Compound, Space group, Functional, Result, observed
LiSr₃IrO₆, "C2/c, monoclinic", r²SCAN shifted to the HSE06 gap, refractive index for 589 nm light polarised parallel to the b-axis 1.53; index of refraction at 589 nm for light polarized 15° from the c-axis 2.00; refractive index at 589 nm in a direction 18° from the a axis 3.41, -
NaBa4Ga2B8O18Br3, P42nm, r²SCAN shifted to the HSE06 gap, index of refraction at 589 nm for light polarized perpendicular to the c-axis 1.74; refractive index nc at 589 nm 1.75, -
PdAuTeO₆, "C2/c, monoclinic", r²SCAN shifted to the HSE06 gap, index of refraction at 589 nm for light polarized 40° from the c-axis 0.53; refractive index at 589 nm in a direction 45° from the a axis 2.44; refractive index for 589 nm light polarised parallel to the b-axis 2.82, -
MnSb₂H₄F₁₆, "P1̄, triclinic", r²SCAN+U+rVV10 shifted to the HSE06 gap, principal refractive index at 589 nm (13° from b) 1.43; refractive index at 589 nm in a direction 21° from the a axis 1.45; index of refraction at 589 nm for light polarized 14° from the c-axis 1.47, -
CaMg₃SiN₄, "I4₁/a, tetragonal", r²SCAN shifted to the HSE06 gap, index of refraction at 589 nm for light polarized perpendicular to the c-axis 2.18; refractive index nc at 589 nm 2.11, -
RbCeNbO₅, "C2/c, monoclinic", r²SCAN shifted to the HSE06 gap, RI at 589 nm (almost normal to the bc plane) 1.84; refractive index for 589 nm light polarised parallel to the b-axis 1.90; index of refraction at 589 nm for light polarized 5° from the c-axis 2.01, -
TlSmMo₂O₈, "Pbcn, orthorhombic", r²SCAN shifted to the HSE06 gap, na(589 nm) 2.11; refractive index for 589 nm light polarised parallel to the b-axis 2.15; refractive index nc at 589 nm 2.10, -
Cu[B(OH)₄]Cl, "P4/n, tetragonal", r²SCAN shifted to the HSE06 gap, index of refraction at 589 nm for light polarized perpendicular to the c-axis 1.69; refractive index nc at 589 nm 1.60, "refractive index 1.691 (bandylite, at 589 nm, in the basal plane), refractive index 1.641 (bandylite, at 589 nm, along c)"
C₂₀H₁₂CuN₂O₄, "P2₁/c, monoclinic", r²SCAN+rVV10 shifted to the HSE06 gap, index of refraction at 589 nm for light polarized 44° from the c-axis 1.67; refractive index for 589 nm light polarised parallel to the b-axis 1.74; refractive index at 589 nm in a direction 46° from the a axis 1.99, -
Ba₂Ag₅BiS₆, "C2/m, monoclinic", r²SCAN shifted to the HSE06 gap + spin-orbit coupling, refractive index at 589 nm in a direction 24° from the a axis 3.03; refractive index for 589 nm light polarised parallel to the b-axis 3.10; index of refraction at 589 nm for light polarized 29° from the c-axis 3.59, -
TiH₂Cl₃, "P6₃/mmc, hexagonal", r²SCAN+U+rVV10 shifted to the HSE06 gap, index of refraction at 589 nm for light polarized perpendicular to the c-axis 1.80; refractive index nc at 589 nm 2.02, -
Rb₂Cu₂ThSe₄, "C2/m, monoclinic", r²SCAN+rVV10 shifted to the HSE06 gap, refractive index at 589 nm normal to the ab plane 2.51; refractive index for 589 nm light polarised parallel to the b-axis 2.71; na(589 nm) 2.85, -